Within r2SCAN+rVV10, GePb₅C₅Sn in Pmm2 is found to have a formation energy per atom of 1.2 eV per atom.

Within HSE06, SnZn₂Ba₂ in C2/c (remark: doubtful: it includes the strain energy of another functional's geometry) is found to have a formation energy per atom of -0.4 eV per atom.

Nb₂Ge in I4/mcm was studied in PET-MAD-S 1.6 (machine-learned potential), where its formation energy per atom equals -0.4 eV per atom.

PtTiO₄ in C2/m was studied in SCAN+rVV10, where its formation energy per atom equals -1.9 eV per atom.